Formula, System, Method, Ionization energy [eV]
PtSn₂S₄Se₂, "freestanding sheet, in-plane ε_xx = ε_yy = +1.6%", GGA-PBEsol, 6.31